DFT results

PET-MAD-S 1.6 (machine-learned potential) run on LiTlTaP3 (lithium thallium tantalum phosphide) [#40] finished: formation enthalpy = -0.2 eV per atom
r2SCAN meta-GGA run on A15 Ti3Ir, (111)-plane biaxial strain: -3% finished: near-Fermi-level density of states (DOS, window half-width ≈ 0.2 eV) = 1.136 states/eV per atom, energy relative to the unstrained structure = 12.45 meV/atom, avg. in-plane stress (+ = tension) = -6.309 GPa
GFN1-xTB (tight binding) run on tungsten trisulfide [#129], pressure: 4.5 GPa (remark: doubtful: it relaxed to a cell whose proportions differ from the given one's by over 8%) finished: mean atomic volume = 25 Å³/atom
DFT (PBEsol) run on CdMnCl4 (cadmium manganese chloride), free-standing 2D crystal, in-plane uniaxial ε = +1%, ⊥ shortest lattice translation finished: lattice parameter along the a axis = 3.703 Å, b lattice parameter = 6.531 Å, average nearest-neighbor distance ⟨d_NN⟩ = 2.541 Å, vertical distance between the top and bottom atoms = 2.830 Å, min. Cd–1NN distance = 2.607 Å, distance from Cd to its farthest first-shell neighbor = 2.639 Å
DFT-LDA run on YScSi2O7 [C2], +3.6% biaxial strain in the (001) plane (remark: doubtful) finished: m_e* = 1.04 m₀
HSE06 hybrid DFT run on SnSSe, free-standing 2D crystal, +2% in-plane biaxial strain (remark: doubtful) finished: electron affinity (EA) = 5.2 eV
CHGNet 0.3.0 (machine-learned potential) run on AgTaO3 [Pm-3m] finished: lowest zone-centre optic mode frequency (negative when imaginary) = -101.4 cm⁻¹
DFT (PBE) run on disilicon dinitride oxide [#36], pressure: 5 GPa finished: distance from N to its farthest first-shell neighbor = 1.728 Å, ΔV/V_0 = -4.029 %
PET-OMat-S (machine-learned potential) run on Sn2WCrS8 (tin tungsten chromium sulfide), free-standing 2D crystal, +1.5% in-plane biaxial strain finished: energy relative to the unstrained structure = 2.041 meV/atom, mean in-plane stress (σ_xx + σ_yy)/2 (negative in compression) = 0.821 N/m
DFT (PBE) run on CsCl-type AgLa, (001)-plane biaxial strain: +1% finished: lowest zone-centre optic mode frequency (negative when imaginary) = 91.98 cm⁻¹
DFT (PBE) run on intermetallic FeCoPt2 [#225] (remark: not the ground state) finished: near-Fermi-level density of states (DOS, window half-width ≈ 0.2 eV) = 1.343 states/eV per atom, average Fermi velocity = 2.614 10⁵ m/s, spin polarization around the Fermi energy = -82.80 %, maximum local spin moment = 3.020 μ_B
DFT (PBE) run on AuCuSn2 [C2/m], -2% uniaxial strain along [001] finished: distance from Au to its farthest first-shell neighbor = 2.869 Å, ⟨ε_⊥⟩ = 0.539 %
DFT (PBE) run on LaCoCuSi2 (lanthanum cobalt copper silicide) [#119] (remark: doubtful: it includes the strain energy of another functional's geometry) finished: formation enthalpy = -0.6 eV per atom
DFT (PBEsol) run on YInGaN3 (yttrium indium gallium nitride) [#12], pressure: 6 GPa finished: distance from N to its farthest first-shell neighbor = 2.475 Å, ΔV/V_0 = -3.179 %
PBEsol+U run on Mn2Ta2O7 [Fd-3m], spins ferromagnetic finished: magnetization M = 0.9 μB per atom
DFT (PBE) run on ordered SnZr0.5Hf0.5O3 [#123] (remark: doubtful) finished: m_e* = 0.25 m₀